Compound, Symmetry, Functional, avg. interlayer spacing [Å]
ordered Sn0.5Ge0.5F2, P2_1, rVV10, 8.041
ordered AsSbSe0.5Te2.5, Pm, PBE+D3(BJ), 9.662
ordered WSe0.5Te1.5, C2/m, rev-vdW-DF2, 6.989
WSSe, C2/m, PBE+D3(BJ), 6.263
BiSbSeTe2, P2/m, PBE+D3(BJ), 9.851
palladium titanium molybdenum selenide (PdTiMoSe6), Cm, PBE+D3(BJ), 5.946
BiSb3Se3Te3, Cm, r2SCAN+D3(BJ), 10.07
niobium tungsten sulfide (NbWS4), Cm, r2SCAN+D3(BJ), 6.033
WMoO6, Pm, rVV10, 7.089
palladium zirconium tungsten sulfide (PdZrWS6), Cm, PBE+D3(BJ), 5.570
ordered GeSe0.5Te0.5, P2_1/m, rev-vdW-DF2, 11.74
GeS3Sn, P2_1/c, rev-vdW-DF2, 6.992
palladium titanium molybdenum sulfide (PdTiMoS6), Cm, PBE+D3(BJ), 5.575
ordered W0.5Mo0.5SSe, Cm, r2SCAN+D3(BJ), 6.386
ordered Mg0.5Zn0.5H2O2, P2/m, PBE+D3(BJ), 4.571
CuClBr, Cm, PBE+D3(BJ), 5.728